Simulation summary

1. Ti2Ni8IrPtAl4 (Pmmm): r2SCAN bulk elastic modulus 202 GPa